Calculated properties

[DFT-HSE06] gallium nitride, Li dopant on a Ga site adjacent to a Fe dopant on a Ga site, charge +1, spin 3, about Cs symmetry, nucleus: Ga with 4 N at 1.93 to 1.95 Å, 4.54 Å from the atom with the most spin, mean of 2 alike (remark: may be spin-contaminated; the isotropic part lacks core polarization): principal ⁶⁹Ga hyperfine value (smallest in size) = -16.8 MHz, principal ⁶⁹Ga hyperfine value (middle in size) = -17.6 MHz, principal ⁶⁹Ga hyperfine value (largest in size) = -17.6 MHz
[r²SCAN+rVV10] isolated slab with 6 metal-atom layers built from bulk P21/c HfO2 in the (-111) orientation, with 2 H2O taken up on each face, doped with 2 N for O and 1 O vacancy per 44 Å² cell, dopants in the outermost cation layer (remark: this method missed its lab check): segregation energy from the film's middle (negative if favorable) = -2.179 eV per N
[BEEF-vdW on rev-vdW-DF2 geometries] clean Ag(111), ordered monolayer of the sulfonic acid C6H6O3S (R-SO3H → RSO3* + ½ H2, R = phenyl) (remark: this kind of calculation missed its lab check): packing density with the lowest energy per molecule (out of 3.47, 3.97 and 4.63) = 4.63 molecules/nm²
[DFT-r2SCAN] Cu [Fm-3m], in shear on (001) along [110], other stresses relaxed (remark: past the first instability in r2SCAN): stiffness of the softest long-wavelength acoustic wave (at 14% shear strain) = -1.5 GPa
[rev-vdW-DF2] inward diffusion of C at the Si-terminated MnP-type RhSi(011) surface, axes b < a < c, 1.3 C atoms/nm², from its most stable site up to 2.15 Å deep to that 2.15 to 4.3 Å deep (remark: not checked against measurements): overall barrier (without zero-point energy) = 1.18 eV, zero-point correction to the barrier = -0.07 eV, rate prefactor (300 °C) = 1.4e+13 s⁻¹
[DFT-r2SCAN] aluminum nitride, Ca dopant on an Al site adjacent to a B dopant on an Al site, charge 0, Cs symmetry, local vibrational mode: the 2nd highest of 2 (remark: may lie within the host's longitudinal optical band): isotope shift of the harmonic wavenumber (¹⁰B in place of ¹¹B at the defect's B) = 23.6 cm-1
[DFT-r2SCAN] zinc-blende ZnS [F-43m], N on S's site, net spin 0 μB at charge +1 and 1 μB at charge 0 (remark: it has rearranged away from the named sites; the carrier changes its orbital on the way; one vibration describes it poorly; one charge would lose its carrier to a band; from an extrapolated curve; such barriers missed their lab check, and real ones can be far lower): classical capture barrier from the configuration-coordinate curves (electron capture at charge +1) = 0.00 eV
[RPBE+D4] phosphorus at the coherent interface between copper (111) and bilayer hexagonal BN, one solute atom per 0.66 nm², matched at 1:1 surface cells, rotated by 0°, BN strained by 0.7% and 0.7% (remark: not checked against measurements; an idealized interface, with no sites tried inside the BN): segregation energy from a substitutional site in bulk Cu (negative if bound) (most stable site) = -0.91 eV
[ωB97M-V//ωB97X-D3(BJ)] gaseous NbHEt4, name: tetraethylhydridoniobium: change in the cation's energy on relaxing from the neutral's geometry (the cation is rearranged) = -2.84 eV, change in the anion's energy on relaxing from the neutral's geometry = -0.71 eV
[r²SCAN+rVV10] a free-standing (100) film of 8 cation layers cut from tetragonal (P42/nmc) Hf0.5Zr0.5O2, indexed on a 3.6 × 3.6 × 5.2 Å cell, Hf and Zr in alternate planes, with 5 H2O taken up on each face per 37 Å² cell (remark: not checked against measurements; it may have no barrier to the lower form; only metastable): surface stress perpendicular to the cell's 5.18 Å edge (positive if tensile) = -1.88 N/m, magnitude of the shear surface stress along the cell's 5.18 Å edge = 0.40 N/m
[DFT-r2SCAN] a-Ga-Zn-O (cation ratio Ga:Zn = 1:1), O atom (bonded to 1 Ga and 3 Zn; 2.86 Å from the defect) at an O vacancy with one H 2.5 Å away (charge -1; as H on metal; the missing O was bonded to 1 Ga and 2 Zn; the metals nearest to the vacant site are Ga at 1.6 Å, Zn at 1.7 Å, Zn at 2.2 Å, Ga at 2.9 Å and Ga at 3.3 Å) (remark: such values missed their lab check; a learned potential made the glass; metals trap two of the electrons): quadrupole coupling C_Q of ¹⁷O = -1.93 MHz, field-gradient asymmetry η = 0.73
[r²SCAN-D4//ωB97X-D3(BJ)] an intermediate of the gas-phase ligand exchange Ga(C2H5)2F + Zn(C2H5)2 → Ga(C2H5)3 + Zn(C2H5)F, singlet, with both the old and the new bonds (remark: not checked against measurements): enthalpy at 298 K relative to the separated reactants = -72.5 kJ/mol
[binary-encounter-Bethe (BEB) theory on G0W0 levels//ωB97X-D3(BJ)] gaseous Zr(OMe)4, name: tetramethoxozirconium (remark: not checked against measurements): electron-impact ionization rate coefficient (Maxwellian electrons, kT = 2 eV) = 5.5e-16 m³/s, electron-impact ionization rate coefficient (Maxwellian electrons, kT = 3 eV) = 4.6e-15 m³/s, electron-impact ionization rate coefficient (Maxwellian electrons, kT = 5 eV) = 3e-14 m³/s, electron-impact ionization rate coefficient (Maxwellian electrons, kT = 10 eV) = 1.6e-13 m³/s
[HISS + transition-state theory with r²SCAN prefactors] interstitial H in amorphous In-Ga-Zn-O with an In:Ga:Zn atomic ratio of 2:3:1, 174-atom sample no. 6 (remark: a learned potential made the glass; the activation energy is too high, to judge by measurements): log10 of the defect's diffusivity in cm²/s (charge +1, at 100 °C) = -20.1, log10 of the defect's diffusivity in cm²/s (charge +1, at 200 °C) = -16.3, log10 of the defect's diffusivity in cm²/s (charge +1, at 300 °C) = -13.8, log10 of the defect's diffusivity in cm²/s (charge +1, at 400 °C) = -12.0
[collision-limit rate theory on ωB97M-V//ωB97X-D3(BJ)] the gas-phase insertion Nb(CH3)3Cl2 + SiCl2 → Nb(SiCl3)(CH3)3Cl (remark: this method missed its lab check on rates; no saddle was found, and the real rate may be far lower; may be far slower at low pressure): log10 of an upper bound on the rate constant in cm³ molecule⁻¹ s⁻¹ (100 °C, high-pressure limit) = -9.6, log10 of an upper bound on the rate constant in cm³ molecule⁻¹ s⁻¹ (200 °C, high-pressure limit) = -9.5, log10 of an upper bound on the rate constant in cm³ molecule⁻¹ s⁻¹ (300 °C, high-pressure limit) = -9.5, log10 of an upper bound on the rate constant in cm³ molecule⁻¹ s⁻¹ (400 °C, high-pressure limit) = -9.5
[r²SCAN+rVV10] monoclinic (P21/c) ZrO2 with La on 6.25% of the cation sites and Nb on 6.25% of the cation sites, clamped to the polar phase's (001) plane at 0% biaxial strain, in its own lowest orientation, one quasi-random Zr28La2Nb2O64 cell (remark: not checked against measurements): energy relative to the polar Pca21 film = -11.4 meV per formula unit